Calculated properties

r2SCAN ΔSCF run on low-density amorphous InGaZnO4 (5.53 g/cm³), O atom (neighbours Ga at 1.82 Å (which has 4 O), Ga at 1.84 Å (4 O), Zn at 1.97 Å (3 O); 2.66 Å from the defect) at an O vacancy (charge 0; the missing O was bonded to 2 Ga and 2 Zn; nearest metals Ga at 1.2 Å, Zn at 1.8 Å, Zn at 1.9 Å, Ga at 2.6 Å and Ga at 2.9 Å) (remark: not checked against measurements; a learned potential made the glass) finished: core-level O 1s binding-energy shift (relative to its element's mean in the defect-free film) = 0.78 eV